DFT results

Formula  Space group  Case  Method  B-F bond distance at the defect site [Å]  Total spin moment m_spin [Bohr magnetons]
wurtzite GaN  P63mc  B on Ga's site next to interstitial F, charge -1, C3v symmetry  r²SCAN  1.365  0